We ran r²SCAN on BiSbTe2O7 in C2/m (remark: doubtful) and found that its mh* (harmonic average over directions) is 1.455 m_e.

When γ-trisilicon tetranitride (+1.6% [110] uniaxial strain) is calculated with GFN1-xTB (tight binding), the mh* (harmonic average over directions) is 0.917 m_e, the energy relative to the unstrained structure is 3.217 meV/atom and the uniaxial stress (+ tensile, − compressive) is 7.075 GPa.

We ran SCAN on cubic YPS in No. 227 (-0.5% [110] uniaxial strain) (remark: doubtful) and found that its mh* (harmonic average over directions) is 1.490 m_e.

We ran GGA-PBEsol on tetragonal beryllium silver tin sulfide (BeAg2SnS4) in No. 121 (remark: doubtful: the gap is so narrow that the bands may be inverted) and found that its mh* (harmonic average over directions) is 0.183 m_e.

We ran rVV10 on triclinic ordered Zr0.5Ti0.5S3 in No. 2 and found that its mh* (harmonic average over directions) is 0.762 m_e.

We ran r²SCAN+D3(BJ) on C3H9ISn in P21/m (remark: doubtful) and found that its mh* (harmonic average over directions) is 3.206 m_e.

When C7H4Cl2O in P21 (+1.5% biaxial strain in the (001) plane) is calculated with r²SCAN+D4 (remark: doubtful), the mh* (harmonic average over directions) is 3.233 m_e.

We ran rev-vdW-DF2 on rhombohedral ordered InAl0.5Ga0.5Se3 in No. 160 (-1.5% [11-20] uniaxial strain) and found that its mh* (harmonic average over directions) is 0.654 m_e, its energy relative to the unstrained structure is 1.392 meV/atom and its uniaxial stress (+ tensile, − compressive) is -1.133 GPa.